Simulation summary

When a neutral missing cobalt atom (site 2 of 5) in monoclinic Ag2NiCo5 (Cm) (24-atom simulation cell, with respect to the elemental phases) is calculated with DFT-r2SCAN (remark: doubtful: it includes the strain energy of another functional's geometry), the defect formation energy is 0.99 eV.
We ran DFT-PBEsol on the (100) surface plane of monoclinic AuAgK2S2 (C2/m) (12.1 Å thick layer) and found that its electron affinity is 2.11 eV.
When the (100) surface plane of tetragonal FeMnCaSi2 (I-4m2) (7.7 Å thick layer) is calculated with BLYP (remark: doubtful: it includes the strain energy of another functional's geometry), the surface energy is 1.35 J/m2.
When hexagonal Co3Nb4 (P6/mmm) is calculated with DFT-r2SCAN, the bulk modulus is 220 GPa.